Computed values

cobalt rhodium nickel silicide (CoRhNi4Si6) [I4/mmm, no. 139] was studied in MACE-MPA-0 (machine-learned potential) (remark: doubtful: the cell and its end members may not have kept one structure), where its mixing energy relative to CoNi2Si3 and RhNi2Si3 in the P4/mmm structure equals 14.85 meV/atom.
Within PBEsol, a (010) slab of rubidium strontium tin selenide (Rb2SrSn2Se4) [C2/m, no. 12] (8.4 Å film) is found to have a valence band maximum below the vacuum level of 4.1 eV.